At the r2SCAN+rVV10 level, TiCoPtAl (F-43m, cubic) shows a calculated bandgap of 0.00 eV.
According to rVV10, Fe7Ru (Fm-3m, cubic) (remark: doubtful: it includes the strain energy of another functional's geometry) has a formation energy of 0.20 eV/atom.
According to r²SCAN, BeZn3Te4 (I-42m, tetragonal) has an incompressibility of 52 GPa.
At the HSE level, Ag5Cu3 (I4mm, tetragonal) (-3% uniaxial deformation along [100], cell otherwise fixed) shows a density of states N(E) averaged over approximately EF ± 0.2 eV of 0.212 states/eV per atom, an E_strained − E_unstrained of 6.488 meV per atom and an applied uniaxial stress (σ > 0 for tension) of -4.397 GPa.